Calculated properties

DFT-HSE06 predicts that LiAg3O2 (Pn-3m) (remark: doubtful: it includes the strain energy of another functional's geometry) has a ΔE_mix vs. Fm-3m Li2O and Fm-3m Ag2O of 127.7 meV/atom. RPA@r2SCAN gives LiAgO (F-43m) a ΔE_mix vs. Fm-3m Li2O and Fm-3m Ag2O of 224.8 meV/atom.